First-principles data

An O atom (bonded to 2 In and 1 Zn; 3.00 Å from the defect) at interstitial H (charge -1; as H on metal; nearest metals Zn at 1.7 Å, In at 1.8 Å, Zn at 2.9 Å, In at 3.2 Å and Ga at 3.3 Å) in low-density a-InGaZnO4 (ρ = 4.75 g/cm³) was studied in HSE06 on r2SCAN geometries (remark: such values missed their lab check; a learned potential made the glass; usually not the lowest form at this charge), where its ¹⁷O quadrupole coupling constant (C_Q) equals -3.99 MHz.

Within LAK on r2SCAN geometries, an O atom (bonded to 3 In; 2.77 Å from the defect) at an O vacancy holding two H (charge +2; as one H on metal and a hydroxyl; the missing O was bonded to 3 In; nearest metals In at 2.1 Å, In at 2.5 Å, Zn at 2.8 Å, In at 2.9 Å and Zn at 3.4 Å) in amorphous In-Ga-Zn-O (In:Ga:Zn = 4:2:3) (remark: such values missed their lab check; a learned potential made the glass) is found to have a ¹⁷O quadrupole coupling constant (C_Q) of 5.25 MHz.

An O atom (bonded to 2 In and 1 Zn at 1.86 to 2.07 Å) in amorphous In-Ga-Zn-O (In:Ga:Zn = 5:1:3) (sample 4, generated by quenching, no defect introduced) was studied in LAK on r2SCAN geometries (remark: such values missed their lab check; a learned potential made the glass), where its ¹⁷O quadrupole coupling constant (C_Q) equals 3.66 MHz.

Within LAK on r2SCAN geometries, an O atom (bonded to 1 In and 2 Ga; 2.90 Å from the defect) at an O vacancy (charge 0; the missing O was bonded to 2 In and 2 Ga; nearest metals Ga at 1.8 Å, In at 1.8 Å, Ga at 2.2 Å, In at 2.8 Å and Ga at 3.5 Å) in amorphous In-Ga oxide (In:Ga = 1:2) (remark: such values missed their lab check; a learned potential made the glass; includes a lasting rearrangement of the glass) is found to have a ¹⁷O quadrupole coupling constant (C_Q) of 4.95 MHz.

An O atom (bonded to 4 In at 2.15 to 2.34 Å) in amorphous In2O3 (defect-free, quenched sample 1) was studied in HSE06 on r2SCAN geometries (remark: such values missed their lab check; a learned potential made the glass), where its ¹⁷O quadrupole coupling constant (C_Q) equals 4.97 MHz.

Within LAK on r2SCAN geometries, an O atom (bonded to 2 In, 1 Ga and 1 Zn; 3.27 Å from the defect) at interstitial H (charge -1; as a hydroxyl; nearest metals Zn at 2.4 Å, Ga at 2.5 Å, Zn at 2.6 Å, Ga at 2.7 Å and Zn at 2.7 Å) in amorphous In-Ga-Zn-O (In:Ga:Zn = 1:2:1) (remark: such values missed their lab check; a learned potential made the glass; it may ionize in a larger cell; metals trap two of the electrons, and in HSE06 such forms are almost never as stable as charge +1; the sign means little, as η is near 1) is found to have a ¹⁷O quadrupole coupling constant (C_Q) of 2.68 MHz.